Task: estimate the mTASK result for ZrIn2Ga(100) surface [#139] (d_slab = 8.2 Å).
Answer: D(E) averaged from about 0.2 eV below to about 0.2 eV above EF 0.629 states/eV per atom

Q: What does DFT-HSE06 give for Ca2PtPd(110) surface [#225] (d_slab = 7.3 Å) (remark: doubtful)?
A: The D(E) averaged from about 0.2 eV below to about 0.2 eV above EF is 0.255 states/eV per atom.